Simulation summary

## the reaction Al(Me-amd)Cl2* → AlCl2* + Me-amd* on Al/Cu-terminated η2-CuAl(001) (axes b < c < a), Me-amd: N,N'-dimethylacetamidinate
harmonic transition-state theory on r2SCAN+rVV10//rev-vdW-DF2 results
remark: the same calculation in rev-vdW-DF2 missed its lab check on barriers
log10 k_f(200 °C) in s⁻¹: 10.7
log10 k_f(300 °C) in s⁻¹: 11.1
log10 k_f(400 °C) in s⁻¹: 11.4
log10 k_b (s⁻¹ per site, unit coverages) at 300 °C: 10.7
log10 of the reactive sticking coefficient at 300 °C: 0.0

## amorphous In-Zn mixed oxide with a molar In-to-Zn ratio of 5:1, O atom (bonded to 3 In and 1 Zn; 3.95 Å from the defect) at an O vacancy holding one H (charge -1; as H on metal; the missing O was bonded to 4 In; nearest metals In at 1.9 Å, In at 2.0 Å, In at 2.3 Å, In at 2.9 Å and Zn at 3.7 Å)
LAK on r2SCAN geometries results
remark: such values missed their lab check; a learned potential made the glass; it may ionize in a larger cell; metals trap two of the electrons, and in HSE06 such forms are almost never as stable as charge +1
nuclear quadrupole coupling constant C_Q of ¹⁷O: 1.78 MHz

## gas-phase protonolysis TS for NbCl₅ + PH₃ → Nb(PH₂)Cl₄ + HCl, reaction path with 2S+1 = 1
ωB97X-D3(BJ) results
imaginary frequency magnitude: 764 1/cm
net Hirshfeld charge on the first reactant moiety: -0.06 e

## clean distorted cubic TaN(100) surface with an adsorbed Co_2 cluster, lowest-lying isomer found, unreacted with the support
RPBE results
remark: the same calculation in r2SCAN+rVV10 missed its lab check; the intact adatom is only metastable; a soft, vacancy-free slab, unlike the real crystal
energy released per atom when isolated adatoms aggregate into the cluster (positive if exothermic): 0.32 eV
energy to remove one atom from the cluster as an isolated adatom: 0.63 eV

## SiC (F-43m), in biaxial tension in (100), equal strains in the plane, free along its normal
r2SCAN results
E_strain at 0.8% biaxial strain: 1.8 meV per atom
E_strain at 2% biaxial strain: 11.4 meV per atom
E_strain at 4% biaxial strain: 43.8 meV per atom
E_strain at 6% biaxial strain: 94.9 meV per atom
E_strain at 8% biaxial strain: 162.4 meV per atom
E_strain at 10% biaxial strain: 244.5 meV per atom

## the aqueous cleavage of the Al-P bond of AlCl2(H2O)-PH2 (a cluster model of AlP) by HBr, 3 further explicit waters, etchant at 1 mol/L, its parts already together, a path on which the metal first binds the new group
ωB97M-V/C-PCM//B3LYP-D4 results
remark: this method missed its lab check; the change with temperature is unreliable; the metal has fewer neighbors than in many solids, so may react far more easily than its film; the metal may hold too few waters; ωB97M-V's barriers on metals are below measured ones
log10 of the Eyring rate constant per bond (s⁻¹) at 80 °C and 1 M preassociated etchant: 5.9

## CoSi (P213), randomly placed interstitial N atoms, 6.2 per 100 lattice sites, begun with parallel moments
PBEsol results
approx. Co share of PDOS(E_F): 92 %
approx. Si share of PDOS(E_F): 5 %
approx. N share of PDOS(E_F): 3 %

## interstitial O in amorphous In-Ga-Zn oxide (In:Ga:Zn = 3:1:1), at a site where it rests at charge 0 as a peroxide ion, with O bonded to In at 2.26 Å, In at 2.29 Å, In at 2.31 Å, and O bonded to In at 2.27 Å, In at 2.28 Å
HSE06 results
remark: a learned potential made the glass; not checked against measurements, and a related check on crystals missed; a single hole may be bound too weakly; one site in one model; includes a lasting rearrangement of the glass
correlation energy U: -0.49 eV

## tungstenite (WS₂) (P6₃/mmc), substitutional Ta on the W site next to interstitial H, 2H polytype, at the measured lattice, charge 0, atom: Ta with 1 H at 1.91 Å and 6 S at 2.42 to 2.47 Å, part of the defect
PBEsol ΔSCF on r2SCAN geometries results
remark: such values missed their lab check, which had only other elements; the frozen core may make Ta's shifts 10 to 20% too large
Ta 4f core-level binding energy shift relative to substitutional Ta on the W site in charge state -1: 0.76 eV

## C (Fd3̄m), Si-vacancy complex, charge -1, spin 1/2, about C2h symmetry, nucleus: C with 4 C at 1.54 to 1.56 Å, 1.54 Å from the atom with the most spin, mean of 4 alike
r2SCAN on HSE06 geometries results
local spin population from Voronoi analysis: -0.001 electrons

## Pd₂Al₃ (P3̄m1), interstitial N, forcing a single Pd atom off its regular site
r2SCAN results
off-site displacement of N relative to the nearest Pd site of the defect-free lattice: 1.40 Å

## free-standing (0001) film of 4 cation layers cut from hexagonal (P-3m1) La₂O₃, each face with 3 O swapped for 2 F apiece per 53 Å² cell, 2 × 2 lateral supercell, indexing cell 3.9 × 3.9 × 6.1 Å
PBEsol on r2SCAN+rVV10 geometries results
remark: not checked against measurements; the film left that phase as it relaxed, and what it became depends on the search; the phase may yet survive in DFT
surface excess energy per unit area, averaged over the top and bottom surfaces and referenced to the crystal and free HF and H₂O at 0 K: -1.660 J/m²
energy relative to the bulk hexagonal (P-3m1) phase and free HF and H2O at 0 K: -692.0 meV per cation
reaction energy relative to the bare film per O replaced by 2 F, consuming HF and releasing H₂O (negative if favorable): -2.728 eV
absolute difference in E_vac between the top and bottom surfaces: 0.00 eV

## amorphous In-Ga mixed oxide with a molar In-to-Ga ratio of 1:5, In atom (bonded to 6 O; 3.80 Å from the defect) at an O vacancy (charge 0; the missing O was bonded to 3 Ga; nearest metals Ga at 1.5 Å, Ga at 2.0 Å, Ga at 2.1 Å, In at 3.5 Å and Ga at 3.7 Å)
LAK on r2SCAN geometries results
remark: such values missed their lab check, which had only other elements; a learned potential made the glass
¹¹⁵In C_Q: 251 MHz

## low-cristobalite SiO₂(101) (single-silanol coverage: 4.9 nm⁻²), band of the antisymmetric deformation of CH3 bonded to O (2 modes per cell) at the reacting site after the step O-H* + Hf(MeCp)2Me(OMe) → O-Hf(MeCp)Me(OMe)* + MeCpH, in-plane cell area of 1.6 nm²
PBEsol results
remark: not checked against measurements; the product may have lower forms
I_IR per cell (E ⊥ surface): 3.5 km/mol

## AlN(0001) with a full mixed monolayer on the first-layer Al atoms (75% OH, 25% H₂O), band of the Al-O stretch of OH bonded to Al (mixed with the motion of the slab's own bonds; the lower in wavenumber of 2 such; 8 modes per cell), in-plane cell area of 1.0 nm²
rev-vdW-DF2 results
remark: not checked against measurements; the slab has an unscreened polarization field
I_IR per cell (E ⊥ surface): 7.2 km/mol

## Ta₂N (P3̄1m), vacancy-mediated Cr diffusion, occupying the Ta lattice site, associated with a missing Ta atom
optB86b-vdW on r2SCAN geometries results
remark: not checked against measurements
solute–vacancy binding energy (positive = attractive): 0.34 eV